We ran optB86b-vdW on r²SCAN geometries on v_Ru^{×} in TiRu (space group Pm-3m, cubic) (remark: not checked against measurements) and found that its formation energy relative to bulk Ru is 2.67 eV.

When amorphous gallium zinc oxide (5:1 Ga:Zn) with one O replaced by N (at an O site originally bonded to Ga at 1.85 Å, Ga at 1.85 Å, Ga at 1.89 Å, Fermi level at the conduction band minimum, against ½N2 and ½O2) is calculated with DFT-HSE06 (remark: a learned potential made the glass; not checked against measurements, and a related check on crystals missed; one site in one model), the formation energy at charge +1 is 5.41 eV and the formation energy at charge -1 is 2.94 eV.